DFT results

Ag4AuBr5 (R3m) | r2SCAN+rVV10 | formation energy per atom: -0.24 eV atom⁻¹
Zr4GeAs7 (Pm) | r2SCAN (remark: metallic, and in good metals electrons carry most of the heat) | bulk-to-shear modulus ratio: 1.51 | longitudinal wave speed cL: 5.62 km/s | vt: 3.33 km/s | Debye sound velocity vD: 3.69 km/s | Debye characteristic temperature: 411 K | κph,min: 0.96 W/(m·K)
PoO(OH)2 (P212121) | r2SCAN+rVV10 | average net Bader charge per Po atom: 2.49 e | average net Bader charge per O atom: -1.25 e | average net Bader charge per H atom: 0.63 e
CoPt2Te6 (P-31m) | r2SCAN+rVV10 | formation energy per atom: -0.36 eV atom⁻¹
YAg2ScO4 (P-3m1) | HSE06 | computed E_gap: 3.69 eV
C2H6Br2S (P21/c) | r2SCAN+rVV10 shifted to the HSE06 gap | refractive index at 589 nm nearly normal to the bc plane: 1.73 | refractive index n for 589 nm light polarised at 9° to the c axis: 2.33 | refractive index at 589 nm for light polarized along b: 2.34
InSb3Se6 (P21/m) | r2SCAN+rVV10 | electron density-of-states effective mass: 0.44 m₀ | CB effective density of states at room temperature: 7.3e+18 per cm³ | energy of the next conduction band above the lowest one: 0.14 eV | hole effective mass mh*: 0.45 m₀ | density-of-states mass md* for holes: 0.69 m₀ | valence-band effective DOS at room temperature: 1.4e+19 per cm³
Zr2Rh5As (Pbam) | r2SCAN | opaque-surface solar absorptance α_sol: 44 % | visible light transmission (VLT) through a 10 nm film: 15 % | width of the photon-energy range with hyperbolic dispersion: 0.00 eV | average interband ε₂ between 800 and 2500 nm: 37